According to PET-OMAD-S (machine-learned potential), lanthanum incorporated on the yttrium sublattice (LaY) (next to 1 Co) in Y₂CoAgBi₂ (R3m) (1 in 8) has a ΔE_sub of -0.1 eV. At the DFT-r2SCAN level, Mn substituting for Zn (site 2 of 3) in MgZnO2 (Cm) (1 in 6) (remark: doubtful: it includes the strain energy of another functional's geometry) shows a ΔE_sub of -0.4 eV. At the RPBE level, aluminum incorporated on the germanium sublattice (AlGe) in Ba₂Ge (Pnma) (1 in 8) (remark: doubtful: it includes the strain energy of another functional's geometry) shows a ΔE_sub of 1.6 eV. At the DFT (LDA) level, arsenic incorporated on the tellurium sublattice (AsTe) (site 3 of 5) in Ge₂InSbTe₅ (P3m1) (1 in 20) (remark: doubtful: it includes the strain energy of another functional's geometry) shows a ΔE_sub of 0.5 eV. At the DFT (LDA) level, Bi substituting for Te in a sheet of MoSTe (1 in 12) (remark: doubtful: it includes the strain energy of another functional's geometry) shows a ΔE_sub of 1.2 eV. At the PBE+D3(BJ) level, chlorine incorporated on the sulfur sublattice (ClS) (next to 2 Sn and 1 Ta) in TaSnS₂Se₂ (Pm) (1 in 8) shows a ΔE_sub of -0.8 eV. At the MACE-MPA-0 (machine-learned potential) level, chlorine incorporated on the carbon sublattice (Cl_C) in TaVC (P3m1) (1 in 9) shows a ΔE_sub of 2.9 eV. According to DFT-r2SCAN, F substituting for C (site 3 of 4) in Zr2Ta5C7 (C2/m) (1 in 21) has a ΔE_sub of -2.5 eV. According to PET-OMAD-S (machine-learned potential), silicon incorporated on the antimony sublattice (SiSb) (site 1 of 2) in Sb₄Se₃Te₃ (P1̄) (1 in 12) (remark: doubtful: it includes the strain energy of another functional's geometry) has a ΔE_sub of 0.5 eV. At the SevenNet-0+D3(BJ) (machine-learned potential) level, bismuth incorporated on the magnesium sublattice (BiMg) in clinopyroxene CaMgSi₂O₆ (1 in 4) shows a ΔE_sub of 6.0 eV. According to DFT-PBEsol, Sn substituting for Sb in hexagonal Rb3Sb (P63/mmc) (1 in 6) has a ΔE_sub of 1.5 eV. At the DFT-PBEsol level, cadmium incorporated on the indium sublattice (CdIn) (site 1 of 2) in InGaPSb (Pm) (1 in 8) shows a ΔE_sub of 0.2 eV. At the TPSS level, As substituting for N (site 1 of 3) in GaAl5N6 (P31m) (1 in 18) (remark: doubtful: it includes the strain energy of another functional's geometry) shows a ΔE_sub of 4.8 eV. According to DFT-PBEsol, nitrogen incorporated on the selenium sublattice (NSe) in WSSe (P6̄m2) (1 in 8) (remark: doubtful: it includes the strain energy of another functional's geometry) has a ΔE_sub of 0.4 eV. According to PET-MAD-S 1.6 (machine-learned potential), In substituting for Cd in CdSnP2 (R3m) (1 in 7) has a ΔE_sub of -0.5 eV. At the DFT-PBEsol level, tin incorporated on the bismuth sublattice (SnBi) in Li₆SbBi (R3̄m) (under -0.5% of biaxial strain in the (0001) plane ({111} on the underlying cubic axes), 1 in 4) (remark: doubtful) shows a ΔE_sub of 0.8 eV. At the PET-OMAD-S (machine-learned potential) level, silicon incorporated on the aluminum sublattice (SiAl) in CuPt-ordered GaAlAs₂ (R3m) (1 in 7) shows a ΔE_sub of 0.9 eV. According to SCAN, bismuth incorporated on the magnesium sublattice (BiMg) in MgCdZnO₃ (P3m1) (under -1% of biaxial strain in the (0001) plane, 1 in 4) (remark: doubtful: it includes the strain energy of another functional's geometry) has a ΔE_sub of 7.4 eV. At the DFT-r2SCAN level, arsenic incorporated on the carbon sublattice (AsC) (3-fold site) in TiAl₃C₃ (P6₃/mmc) (1 in 18) (remark: doubtful: it includes the strain energy of another functional's geometry) shows a ΔE_sub of 0.9 eV. According to SevenNet-0+D3(BJ) (machine-learned potential), fluorine incorporated on the oxygen sublattice (FO) in α-Al₂O₃ (1 in 24) has a ΔE_sub of 1.6 eV. According to DFT-PBEsol, boron incorporated on the silicon sublattice (BSi) (site 1 of 4) in GeSi₂N₄ (Pm) (1 in 8) has a ΔE_sub of 2.8 eV. At the DFT-PBE level, silicon incorporated on the gallium sublattice (SiGa) (next to 3 As and 1 Sb) in In₂GaSbAs₂ (P3m1) (1 in 6) shows a ΔE_sub of 1.3 eV. At the DFT-PBEsol level, oxygen incorporated on the phosphorus sublattice (OP) (next to 4 In) in In₂GaP₃ (I4̄m2) (1 in 15) shows a ΔE_sub of -1.2 eV. At the DFT-r2SCAN level, bromine incorporated on the selenium sublattice (BrSe) (3-fold site) in GeSc₂Se₂Te₂ (R3m) (1 in 8) (remark: doubtful: it includes the strain energy of another functional's geometry) shows a ΔE_sub of 0.0 eV.